Calculated properties

According to LC-ωPBE-D3(BJ)/SMD//B3LYP-D4, the aqueous cleavage of the Si-O bond of Si(OH)3-OSn(OH)3 (a cluster model of a silicate of Sn) by acid hydrolysis with H3O⁺ (3 further explicit waters, etchant at 1 mol/L, associative path) (remark: this method missed its lab check; the change with temperature is unreliable; the metal has fewer neighbors than in many solids, so may react far more easily than its film; the metal may hold too few waters; forms with a further bridge, which can be much lower, were left out) has a lg(k/s⁻¹) per bond from Eyring theory at 80 °C and c(etchant) = 1 mol/L of 3.8 and a lg(k/s⁻¹) per bond from Eyring theory at 160 °C and c(etchant) = 1 mol/L of 5.2.